Computed values

According to DFT (r2SCAN), an In atom (neighbours O at 2.13, 2.17, 2.20, 2.33, 2.39, 2.46 and 2.57 Å; nearest metal Ga at 3.19 Å; 4.17 Å from the defect) at an O vacancy (charge +1; the missing O was bonded to 1 In, 1 Ga and 1 Zn; nearest metals Ga at 1.6 Å, In at 2.0 Å, Zn at 2.4 Å, Zn at 3.2 Å and Zn at 3.3 Å) in amorphous oxide with a metal composition of In:Ga:Zn = 1:1:2 (remark: not checked against measurements; a learned potential made the glass; this method's Ga and In couplings were 30 to 70% too small in two measured radicals; the isotropic part lacks core polarization; this form is never the stable one in HSE06) has a ¹¹⁵In hyperfine tensor average (A<sub>xx</sub> + A<sub>yy</sub> + A<sub>zz</sub>)/3 of 99.0 MHz, a smallest-magnitude principal value of the ¹¹⁵In hyperfine tensor of 98.0 MHz, a ¹¹⁵In hyperfine coupling tensor principal component (intermediate in magnitude) of 98.0 MHz and a ¹¹⁵In hyperfine interaction along the principal axis of strongest coupling of 100 MHz.
At the LAK on r²SCAN geometries level, an In atom (neighbours O at 2.10, 2.11, 2.14, 2.16, 2.31 and 2.37 Å; nearest metal In at 2.99 Å; 4.02 Å from the defect) at an O vacancy holding one H (charge 0; as H on metal; the missing O was bonded to 2 In, 1 Ga and 1 Zn; nearest metals In at 1.9 Å, In at 2.0 Å, In at 2.6 Å, In at 2.8 Å and Ga at 3.4 Å) in amorphous In-Ga-Zn oxide (In:Ga:Zn = 2:3:1) (remark: not checked against measurements; a learned potential made the glass; the isotropic part lacks core polarization; this form is never the stable one in HSE06) shows a ¹¹⁵In hyperfine tensor average (A<sub>xx</sub> + A<sub>yy</sub> + A<sub>zz</sub>)/3 of 56.7 MHz, a smallest-magnitude principal value of the ¹¹⁵In hyperfine tensor of 55.8 MHz, a ¹¹⁵In hyperfine coupling tensor principal component (intermediate in magnitude) of 56.5 MHz and a ¹¹⁵In hyperfine interaction along the principal axis of strongest coupling of 57.7 MHz.
At the LAK on r²SCAN geometries level, an In atom (neighbours O at 2.08, 2.11, 2.14, 2.15 and 2.17 Å; nearest metal Zn at 2.84 Å; 5.93 Å from the defect) at an O vacancy holding one H (charge 0; as H on metal; the missing O was bonded to 2 In and 1 Ga; nearest metals Ga at 1.7 Å, In at 2.3 Å, In at 3.3 Å, Ga at 3.5 Å and Zn at 3.7 Å) in non-crystalline InGaZnO<sub>4</sub> formed by cooling at 270 kelvin per picosecond (remark: not checked against measurements; a learned potential made the glass; the isotropic part lacks core polarization; this form is never the stable one in HSE06) shows a ¹¹⁵In hyperfine tensor average (A<sub>xx</sub> + A<sub>yy</sub> + A<sub>zz</sub>)/3 of 29.4 MHz, a smallest-magnitude principal value of the ¹¹⁵In hyperfine tensor of 28.2 MHz, a ¹¹⁵In hyperfine coupling tensor principal component (intermediate in magnitude) of 29.5 MHz and a ¹¹⁵In hyperfine interaction along the principal axis of strongest coupling of 30.4 MHz.
At the LAK on r²SCAN geometries level, an In atom (neighbours O at 2.03, 2.06, 2.10 and 2.14 Å; nearest metal Ga at 3.41 Å; 4.33 Å from the defect) at an O vacancy (charge +1; the missing O was bonded to 4 In; nearest metals In at 1.8 Å, In at 2.1 Å, In at 2.2 Å, In at 2.6 Å and In at 3.6 Å) in amorphous oxide with a metal composition of In:Ga:Zn = 4:1:1 (remark: not checked against measurements; a learned potential made the glass; the isotropic part lacks core polarization; this form is never the stable one in HSE06) shows a ¹¹⁵In hyperfine tensor average (A<sub>xx</sub> + A<sub>yy</sub> + A<sub>zz</sub>)/3 of 55.9 MHz, a smallest-magnitude principal value of the ¹¹⁵In hyperfine tensor of 54.2 MHz, a ¹¹⁵In hyperfine coupling tensor principal component (intermediate in magnitude) of 54.3 MHz and a ¹¹⁵In hyperfine interaction along the principal axis of strongest coupling of 59.3 MHz.
According to DFT (r2SCAN), an In atom (neighbours O at 2.11, 2.13, 2.17, 2.18, 2.20 and 2.61 Å; nearest metal Zn at 3.14 Å; 3.73 Å from the defect) at an O vacancy (charge +1; the missing O was bonded to 2 In and 2 Ga; nearest metals In at 2.1 Å, Ga at 2.3 Å, In at 2.3 Å, Ga at 2.4 Å and In at 3.0 Å) in amorphous oxide with a metal composition of In:Ga:Zn = 3:2:1 (remark: not checked against measurements; a learned potential made the glass; it may ionize in a larger cell; this method's Ga and In couplings were 30 to 70% too small in two measured radicals; the isotropic part lacks core polarization; this form is never the stable one in HSE06) has a ¹¹⁵In hyperfine tensor average (A<sub>xx</sub> + A<sub>yy</sub> + A<sub>zz</sub>)/3 of 212 MHz, a smallest-magnitude principal value of the ¹¹⁵In hyperfine tensor of 212 MHz, a ¹¹⁵In hyperfine coupling tensor principal component (intermediate in magnitude) of 212 MHz and a ¹¹⁵In hyperfine interaction along the principal axis of strongest coupling of 213 MHz.
At the LAK on r²SCAN geometries level, an In atom (neighbours O at 2.10, 2.13, 2.18, 2.18 and 2.21 Å; nearest metal Ga at 3.00 Å; 2.24 Å from the defect) at an O vacancy (charge +1; the missing O was bonded to 4 In; nearest metals In at 2.1 Å, In at 2.2 Å, In at 2.6 Å, In at 2.6 Å and In at 3.7 Å) in amorphous oxide with a metal composition of In:Ga:Zn = 3:1:1 (remark: not checked against measurements; a learned potential made the glass; it may ionize in a larger cell; the isotropic part lacks core polarization; this form is never the stable one in HSE06) shows a ¹¹⁵In hyperfine tensor average (A<sub>xx</sub> + A<sub>yy</sub> + A<sub>zz</sub>)/3 of 789 MHz, a smallest-magnitude principal value of the ¹¹⁵In hyperfine tensor of 762 MHz, a ¹¹⁵In hyperfine coupling tensor principal component (intermediate in magnitude) of 763 MHz and a ¹¹⁵In hyperfine interaction along the principal axis of strongest coupling of 844 MHz.
According to DFT (r2SCAN), an In atom (neighbours O at 2.04, 2.05, 2.06 and 2.20 Å; nearest metal In at 3.05 Å; 2.26 Å from the defect) at an O vacancy (charge +1; the missing O was bonded to 4 In; nearest metals In at 2.1 Å, In at 2.3 Å, In at 2.4 Å, In at 2.4 Å and Zn at 3.3 Å) in amorphous In-Zn oxide (In:Zn = 1:1) (remark: not checked against measurements; a learned potential made the glass; it may ionize in a larger cell; this method's Ga and In couplings were 30 to 70% too small in two measured radicals; the isotropic part lacks core polarization; this form is never the stable one in HSE06) has a ¹¹⁵In hyperfine tensor average (A<sub>xx</sub> + A<sub>yy</sub> + A<sub>zz</sub>)/3 of 563 MHz, a smallest-magnitude principal value of the ¹¹⁵In hyperfine tensor of 541 MHz, a ¹¹⁵In hyperfine coupling tensor principal component (intermediate in magnitude) of 543 MHz and a ¹¹⁵In hyperfine interaction along the principal axis of strongest coupling of 605 MHz.
At the HSE06 on r²SCAN geometries level, an In atom (neighbours O at 2.05, 2.08, 2.10, 2.18 and 2.63 Å; nearest metal Zn at 2.89 Å; 2.15 Å from the defect) at an O vacancy (charge +1; the missing O was bonded to 2 In and 1 Zn; nearest metals Zn at 1.7 Å, In at 2.1 Å, In at 2.1 Å, Zn at 2.9 Å and Zn at 3.2 Å) in amorphous indium-zinc oxide (1:2 In:Zn) (remark: not checked against measurements; a learned potential made the glass; this method's Ga and In couplings were 30 to 70% too small in two measured radicals; the isotropic part lacks core polarization; this form is never the stable one in HSE06) shows a ¹¹⁵In hyperfine tensor average (A<sub>xx</sub> + A<sub>yy</sub> + A<sub>zz</sub>)/3 of 142 MHz, a smallest-magnitude principal value of the ¹¹⁵In hyperfine tensor of 119 MHz, a ¹¹⁵In hyperfine coupling tensor principal component (intermediate in magnitude) of 123 MHz and a ¹¹⁵In hyperfine interaction along the principal axis of strongest coupling of 184 MHz.
At the HSE06 on r²SCAN geometries level, an In atom (neighbours O at 2.05, 2.16, 2.18, 2.29 and 2.38 Å; nearest metal Zn at 3.13 Å; 2.13 Å from the defect) at an O vacancy (charge +1; the missing O was bonded to 4 In; nearest metals In at 1.9 Å, In at 2.1 Å, In at 2.1 Å, In at 2.5 Å and Zn at 3.2 Å) in amorphous oxide with a metal composition of In:Ga:Zn = 5:1:3 (remark: not checked against measurements; a learned potential made the glass; the structure isn't a minimum in HSE06; it may ionize in a larger cell; this method's Ga and In couplings were 30 to 70% too small in two measured radicals; the isotropic part lacks core polarization; this form is never the stable one in HSE06) shows a ¹¹⁵In hyperfine tensor average (A<sub>xx</sub> + A<sub>yy</sub> + A<sub>zz</sub>)/3 of 1007 MHz, a smallest-magnitude principal value of the ¹¹⁵In hyperfine tensor of 979 MHz, a ¹¹⁵In hyperfine coupling tensor principal component (intermediate in magnitude) of 981 MHz and a ¹¹⁵In hyperfine interaction along the principal axis of strongest coupling of 1061 MHz.
At the HSE06 on r²SCAN geometries level, an In atom (neighbours O at 2.12, 2.15, 2.18 and 2.22 Å; nearest metal Zn at 3.06 Å; 1.7 Å from the defect) with the most spin in its sphere at an O vacancy (charge +1; the missing O was bonded to 2 In and 2 Zn; nearest metals In at 1.7 Å, Zn at 2.0 Å, Zn at 2.3 Å, Ga at 3.0 Å and In at 3.1 Å) in amorphous In-Ga-Zn oxide (In:Ga:Zn = 1:1:4) (remark: not checked against measurements; a learned potential made the glass; this method's Ga and In couplings were 30 to 70% too small in two measured radicals; the isotropic part lacks core polarization; this form is never the stable one in HSE06) shows a ¹¹⁵In hyperfine tensor average (A<sub>xx</sub> + A<sub>yy</sub> + A<sub>zz</sub>)/3 of 2600 MHz, a smallest-magnitude principal value of the ¹¹⁵In hyperfine tensor of 2516 MHz, a ¹¹⁵In hyperfine coupling tensor principal component (intermediate in magnitude) of 2521 MHz and a ¹¹⁵In hyperfine interaction along the principal axis of strongest coupling of 2763 MHz.
At the LAK on r²SCAN geometries level, an In atom (neighbours O at 2.09, 2.10, 2.18, 2.26 and 2.28 Å; nearest metal Ga at 2.92 Å; 2.17 Å from the defect) at an O vacancy (charge +1; the missing O was bonded to 1 In and 2 Ga; nearest metals Ga at 1.9 Å, In at 2.2 Å, Ga at 2.4 Å, Ga at 3.4 Å and Ga at 3.7 Å) in amorphous indium-gallium oxide (1:5 In:Ga) (remark: not checked against measurements; a learned potential made the glass; the isotropic part lacks core polarization; this form is never the stable one in HSE06) shows a ¹¹⁵In hyperfine tensor average (A<sub>xx</sub> + A<sub>yy</sub> + A<sub>zz</sub>)/3 of 684 MHz, a smallest-magnitude principal value of the ¹¹⁵In hyperfine tensor of 654 MHz, a ¹¹⁵In hyperfine coupling tensor principal component (intermediate in magnitude) of 658 MHz and a ¹¹⁵In hyperfine interaction along the principal axis of strongest coupling of 740 MHz.
According to HSE06 on r²SCAN geometries, an In atom (neighbours O at 2.10, 2.13, 2.15, 2.17 and 2.20 Å; nearest metal In at 3.09 Å; 4.79 Å from the defect) at an O vacancy (charge +1; the missing O was bonded to 1 In and 3 Zn; nearest metals In at 1.6 Å, Zn at 2.0 Å, Zn at 2.2 Å, Zn at 2.6 Å and Zn at 3.0 Å) in amorphous In-Ga-Zn oxide (In:Ga:Zn = 5:1:6) (remark: not checked against measurements; a learned potential made the glass; this method's Ga and In couplings were 30 to 70% too small in two measured radicals; the isotropic part lacks core polarization; this form is never the stable one in HSE06) has a ¹¹⁵In hyperfine tensor average (A<sub>xx</sub> + A<sub>yy</sub> + A<sub>zz</sub>)/3 of 45.4 MHz, a smallest-magnitude principal value of the ¹¹⁵In hyperfine tensor of 42.8 MHz, a ¹¹⁵In hyperfine coupling tensor principal component (intermediate in magnitude) of 43.4 MHz and a ¹¹⁵In hyperfine interaction along the principal axis of strongest coupling of 50.1 MHz.